Computed values

fluorine-assisted abstraction CH3OH* + F* → CH3O* + HF* on Mo(321) precovered with 10.8 F per nm², 1.11 nm² of surface per periodic cell; r²SCAN+rVV10//rev-vdW-DF2 (remark: the same calculation in rev-vdW-DF2 missed its lab check on clean surfaces' barriers); activation barrier with respect to the separately adsorbed reactants 0.27 eV; Ea of the reverse step, with the products adsorbed apart as the reference 0.39 eV
MoF2* + H* → MoF* + HF* on Mo/Si-terminated tetragonal MoSi2(110); optB88-vdW//rev-vdW-DF2 (remark: the same calculation in rev-vdW-DF2 missed its lab check; the saddle is only one stage's, and another may be higher; DFT didn't follow the whole path); activation barrier with respect to the separately adsorbed reactants 1.45 eV